DFT results

[HSE06+SOC] In0.25Ga0.75As0.75Sb0.25/GaAsSb (50% Sb) heterostructure on InP(001): electron barrier from the first layer into the second layer = 0.308 eV, hole barrier from the first layer into the second layer = -0.101 eV, calculated energy gap of the first layer = 0.534 eV, calculated energy gap of the second layer = 0.741 eV
[a dielectric-dependent hybrid+SOC] AgNbO3/NaSbO3 heterostructure on NdGaO3(001) (remark: this method failed a lab check: barrier for electrons): electron barrier from the first layer into the second layer = -0.290 eV
[HSE06+SOC] GaAsSb (25% Sb)/AlAs heterostructure on In0.375Al0.625As(001): electron barrier from the first layer into the second layer = 0.240 eV, hole barrier from the first layer into the second layer = 0.756 eV, calculated energy gap of the first layer = 0.742 eV, calculated energy gap of the second layer = 1.74 eV
[HSE06+SOC] ZnTe/MgS heterostructure on MgS0.3125Se0.6875(110): electron barrier from the first layer into the second layer = -0.320 eV, hole barrier from the first layer into the second layer = 2.57 eV, calculated energy gap of the first layer = 1.80 eV, calculated energy gap of the second layer = 4.05 eV
[HSE06+SOC] Si/SiGe (12.5% Ge) heterostructure on Si0.75Ge0.25(110): electron barrier from the first layer into the second layer = 0.0664 eV, hole barrier from the first layer into the second layer = -0.0675 eV, calculated energy gap of the first layer = 1.05 eV, calculated energy gap of the second layer = 1.05 eV
[HSE06+SOC] GaAsSb (50% Sb)/InAlAs (25% In) heterostructure on In0.25Ga0.75As(001): electron barrier from the first layer into the second layer = 0.183 eV, hole barrier from the first layer into the second layer = 0.925 eV, calculated energy gap of the first layer = 0.824 eV, calculated energy gap of the second layer = 1.93 eV
[HSE06+SOC] InAs/In0.3125Al0.625Ga0.0625As0.375Sb0.625 on InP(001): electron barrier from the first layer into the second layer = 1.20 eV, hole barrier from the first layer into the second layer = -0.240 eV, calculated energy gap of the first layer = 0.319 eV, calculated energy gap of the second layer = 1.28 eV
[HSE06+SOC] CdSeTe (87.5% Te)/ZnCdTe (25% Zn) heterostructure on MgTe(110): electron barrier from the first layer into the second layer = 0.210 eV, hole barrier from the first layer into the second layer = -0.0481 eV, calculated energy gap of the first layer = 1.17 eV, calculated energy gap of the second layer = 1.33 eV
[HSE06+SOC] Si0.03125Ge0.96875/Si0.875Sn0.125 on Si0.375Ge0.625(001): electron barrier from the first layer into the second layer = -0.422 eV, hole barrier from the first layer into the second layer = 0.523 eV, calculated energy gap of the first layer = 0.729 eV, calculated energy gap of the second layer = 0.830 eV
[HSE06+SOC] In0.125Ga0.875As0.6875P0.3125/In0.125Al0.75Ga0.125As0.625P0.375 heterostructure on GaAs(001): electron barrier from the first layer into the second layer = 0.0968 eV, hole barrier from the first layer into the second layer = 0.436 eV, calculated energy gap of the first layer = 1.44 eV, calculated energy gap of the second layer = 1.97 eV
[HSE06+SOC] InAs/AlGaSb (18.75% Al) heterostructure on InAs(001): electron barrier from the first layer into the second layer = 1.03 eV, hole barrier from the first layer into the second layer = -0.524 eV, calculated energy gap of the first layer = 0.300 eV, calculated energy gap of the second layer = 0.810 eV
[HSE06+SOC] AlP/GaAs0.3125P0.5Sb0.1875 heterostructure on GaP(001): electron barrier from the first layer into the second layer = 0.508 eV, hole barrier from the first layer into the second layer = -1.42 eV, calculated energy gap of the first layer = 2.20 eV, calculated energy gap of the second layer = 1.29 eV
[a dielectric-dependent hybrid+SOC] SrGeO3/NaSbO3 on LaAlO3(001) (remark: this method failed a lab check: barrier for electrons): electron barrier from the first layer into the second layer = 0.443 eV
[HSE06+SOC] Ge0.875Sn0.125/Si0.875Ge0.03125Sn0.09375 on Ge0.9Sn0.1(110): electron barrier from the first layer into the second layer = -0.127 eV, hole barrier from the first layer into the second layer = 0.482 eV, calculated energy gap of the first layer = 0.295 eV, calculated energy gap of the second layer = 0.651 eV
[HSE06+SOC] In0.125Ga0.875As0.125Sb0.875/In0.125Al0.6875Ga0.1875Sb heterostructure on GaSb(001): electron barrier from the first layer into the second layer = 0.641 eV, hole barrier from the first layer into the second layer = 0.220 eV, calculated energy gap of the first layer = 0.404 eV, calculated energy gap of the second layer = 1.27 eV
[HSE06+SOC] InGaAs (56.25% In)/In0.1875Al0.8125As0.6875Sb0.3125 heterostructure on InP(001): electron barrier from the first layer into the second layer = 0.957 eV, hole barrier from the first layer into the second layer = 0.0641 eV, calculated energy gap of the first layer = 0.601 eV, calculated energy gap of the second layer = 1.62 eV
[HSE06+SOC] GaAsSb (93.75% Sb)/In0.1875Al0.8125As0.8125Sb0.1875 heterostructure on AlAs0.375Sb0.625(001): electron barrier from the first layer into the second layer = 0.0649 eV, hole barrier from the first layer into the second layer = 0.864 eV, calculated energy gap of the first layer = 0.638 eV, calculated energy gap of the second layer = 1.57 eV
[a dielectric-dependent hybrid+SOC] β-Al0.5In0.25Ga1.25O3/β-(Al0.75Ga0.25)2O3 heterostructure on β-Al1.5In0.25Ga0.25O3(001): electron barrier from the first layer into the second layer = 1.20 eV, calculated energy gap of the first layer = 5.26 eV, calculated energy gap of the second layer = 6.83 eV
[HSE06+SOC] In0.3125Ga0.6875As0.75Sb0.25/GaAsSb (93.75% Sb) heterostructure on InP(001): electron barrier from the first layer into the second layer = 0.701 eV, hole barrier from the first layer into the second layer = -0.507 eV, calculated energy gap of the first layer = 0.495 eV, calculated energy gap of the second layer = 0.688 eV
[HSE06+SOC] InGaSb (12.5% In)/AlAsSb (68.75% Sb) heterostructure on In0.75Ga0.25As(001): electron barrier from the first layer into the second layer = 0.215 eV, hole barrier from the first layer into the second layer = 0.729 eV, calculated energy gap of the first layer = 0.531 eV, calculated energy gap of the second layer = 1.48 eV
[HSE06+SOC] Ge/GeSn (12.5% Sn) heterostructure on Si0.25Ge0.75(110): electron barrier from the first layer into the second layer = -0.229 eV, hole barrier from the first layer into the second layer = -0.275 eV, calculated energy gap of the first layer = 0.646 eV, calculated energy gap of the second layer = 0.142 eV
[HSE06+SOC] Al0.1875Ga0.8125N/Al0.75Ga0.25N on Al0.1875Ga0.8125N(0001): electron barrier from the first layer into the second layer = 0.697 eV, calculated energy gap of the first layer = 3.60 eV, calculated energy gap of the second layer = 4.64 eV
[HSE06+SOC] AlGaN (87.5% Al)/GaN heterostructure on GaN(0001): electron barrier from the first layer into the second layer = -1.10 eV, calculated energy gap of the first layer = 4.80 eV, calculated energy gap of the second layer = 3.22 eV
[HSE06+SOC] In0.4375Ga0.5625As0.9375Sb0.0625/Al0.5625Ga0.4375As0.4375Sb0.5625 heterostructure on InP(001): electron barrier from the first layer into the second layer = 1.04 eV, hole barrier from the first layer into the second layer = -0.126 eV, calculated energy gap of the first layer = 0.539 eV, calculated energy gap of the second layer = 1.45 eV
[HSE06+SOC] GaAs/AlP on AlP(001): electron barrier from the first layer into the second layer = -0.550 eV, hole barrier from the first layer into the second layer = 1.33 eV, calculated energy gap of the first layer = 1.47 eV, calculated energy gap of the second layer = 2.25 eV
[HSE06+SOC] InGaAs (75% In)/InAlP (87.5% In) heterostructure on AlAs0.25Sb0.75(001): electron barrier from the first layer into the second layer = 0.614 eV, hole barrier from the first layer into the second layer = 0.319 eV, calculated energy gap of the first layer = 0.319 eV, calculated energy gap of the second layer = 1.25 eV
[HSE06+SOC] InGaAs (56.25% In)/AlAsSb (25% Sb) heterostructure on InP(001): electron barrier from the first layer into the second layer = 0.712 eV, hole barrier from the first layer into the second layer = 0.187 eV, calculated energy gap of the first layer = 0.601 eV, calculated energy gap of the second layer = 1.50 eV
[HSE06+SOC] Al0.0625Ga0.9375As0.5625Sb0.4375/In0.5Al0.5As on In0.375Al0.625As(001): electron barrier from the first layer into the second layer = -0.00149 eV, hole barrier from the first layer into the second layer = 0.624 eV, calculated energy gap of the first layer = 0.845 eV, calculated energy gap of the second layer = 1.47 eV
[HSE06+SOC] ZnCdS (50% Zn)/SiGe (90.625% Ge) heterostructure on GaAs(110) (remark: this method failed a lab check: barrier for electrons): electron barrier from the first layer into the second layer = 0.240 eV
[HSE06+SOC] GaAsSb (81.25% Sb)/AlAs heterostructure on In0.3375Al0.6625As(110): electron barrier from the first layer into the second layer = 0.0770 eV, hole barrier from the first layer into the second layer = 1.31 eV, calculated energy gap of the first layer = 0.486 eV, calculated energy gap of the second layer = 1.88 eV
[a dielectric-dependent hybrid+SOC] β-Al0.5In0.25Ga1.25O3/β-AlGaO3 heterostructure on β-Ga2O3(−201): electron barrier from the first layer into the second layer = 0.522 eV, calculated energy gap of the first layer = 5.18 eV, calculated energy gap of the second layer = 6.05 eV
[HSE06+SOC] CdTe/Hg0.5625Mg0.4375Te on CdTe(001): electron barrier from the first layer into the second layer = -0.287 eV, hole barrier from the first layer into the second layer = -0.0116 eV, calculated energy gap of the first layer = 1.27 eV, calculated energy gap of the second layer = 0.968 eV